## YPdIn (P-62m), r2SCAN structure
HSE06 + Boltzmann transport with a constant mean free path results
remark: the same calculation in r2SCAN missed its lab check; may not be converged; so anisotropic that a polycrystal's value can lie far from the mean
n_H(295 K) from the magnitude of the mean Hall coefficient: 2.21 ×10²² cm⁻³
Hall mobility per nm of mean free path at 295 K: 1.68 cm²/Vs

## dissociation of adsorbed O₂ into 2 adsorbed O atoms on Rh(211)
rev-vdW-DF2 results
remark: not checked against measurements
reaction energy with each species adsorbed separately: -2.45 eV

## F on O's site in amorphous In-Zn oxide (In:Zn = 2:1), at an O site originally bonded to Zn at 1.90 Å, In at 2.05 Å, In at 2.08 Å, Fermi level at the conduction band minimum, against ½F2 and ½O2
HSE06 (relaxed in HSE06) results
remark: a learned potential made the glass; not checked against measurements; one site in one model
formation energy at charge +1: -1.40 eV

## HfZrO4 (Pc), interstitial O, polar orthorhombic phase, Hf and Zr in alternate (001) planes, charge -1, spin 1/2, about C1 symmetry, nucleus: Hf with 8 O at 2.05 to 2.33 Å, 4.32 Å from the atom with the most spin
HSE06 results
remark: this charge is never the stable one; the isotropic part lacks core polarization
¹⁷⁷Hf HFC principal value A_ii (lowest in magnitude): 5.22 MHz
¹⁷⁷Hf principal hyperfine coupling constant (middle by magnitude): 5.32 MHz
hafnium-177 hyperfine interaction tensor eigenvalue farthest from zero: 16.7 MHz

## Ta (Im-3m), randomly placed Si atoms on Ta sites, 3.0 per 100 lattice sites
PBEsol results
minimum interatomic distance r_min for Si-Si pairs: 3.21 Å
shortest Si–Ta distance: 2.69 Å
minimum interatomic distance r_min for Ta-Ta pairs: 2.77 Å

## anatase titania (I4₁/amd, #141), F atom occupying an O lattice site
DD-RSH-CAM results
distance between F and its nearest neighbor Ti in the +1 charge state: 2.07 Å
displacement of F from the lattice site in charge state +1: 0.10 Å

## a-SiO₂ with an OH site density of 4.1 sites/nm², reaction [C2F3O2]* + Mo(CO)6 → [C2F3O2]Mo(CO)5* + CO at a full inhibitor layer of CF3COOH (bound by CF3COOH + OH* → C2O2F3* + H2O; 3.4 per nm²), A = 1.45 nm² per cell
rev-vdW-DF2//r2SCAN+rVV10 results
remark: not checked against measurements; one patch of a glass that a learned potential made; the slab has a lower form
energy of the adsorbed products relative to the separated reactants: 0.63 eV
reaction energy from the separated reactants to the separated products: 0.73 eV

## dissociation of Mo(N(CH₃)₂)* into Mo* and N(CH₃)₂* on Si-terminated Mo₅Si₃(110)
optB88-vdW//rev-vdW-DF2 results
remark: this method puts whole depositions too far uphill
reaction energy with each species adsorbed separately: 0.38 eV

## gaseous TaF4(NH2), name: amidotetrafluorotantalum
ωB97M-V without VV10//ωB97X-D3(BJ) results
μ: 2.47 D

## surface step CHCHCHO* + O* → CCHCHO* + OH* on the (111) face of copper
harmonic transition-state theory on RPBE//rev-vdW-DF2 results
log10 of the forward rate coefficient in s⁻¹ per surface site at 200 °C, for unit coverages of the reactants: 3.8
log10 of the forward rate coefficient in s⁻¹ per surface site at 300 °C, for unit coverages of the reactants: 5.5
log10 of the forward rate coefficient in s⁻¹ per surface site at 400 °C, for unit coverages of the reactants: 6.7
log10 of the reverse rate coefficient in s⁻¹ per surface site at 300 °C, for unit coverages of the reacting species: 3.5

## t-hafnium dioxide, B atom occupying an O lattice site
r2SCAN results
Bader charge on B for defect charge state q = +5: 2.43 e
Bader charge on B for defect charge state q = -3: -1.91 e

## Cu monomer on W(110) with a quarter of the first-layer atoms replaced by Ta
RPBE results
remark: not checked against measurements; the added element's arrangement is assumed
surface migration energy by the hopping mechanism, easiest direction: 0.404 eV